Computed values

According to PBEsol, tetragonal HfTiSi (hafnium titanium silicide) (space group No. 129) has an elastic constant C33 of 312.7 GPa, an elastic constant C44 of 95.18 GPa, a Drude plasma energy (mean over directions) of 3.859 eV, a Drude plasma energy (in the basal plane) of 4.166 eV, a Drude plasma energy (along c) of 3.154 eV and a resistivity times mean free path, ρλ (mean over directions) of 11.85 10⁻¹⁶ Ω m². At the HSE06 level, tetragonal TiIr₅P (titanium iridium phosphide) (space group No. 123) shows an elastic constant C33 of 569.7 GPa, an elastic constant C44 of 156.4 GPa, a Poisson's ratio (Hill average) of 0.271, a longitudinal speed of sound in a polycrystal of 5.638 km/s, a transverse speed of sound in a polycrystal of 3.158 km/s and an elastic Debye temperature of 432.7 K.